DFT results

We ran r²SCAN on Ga2Al2P3Sb in Cm (remark: doubtful) and found that its electron band mass is 0.34 m0.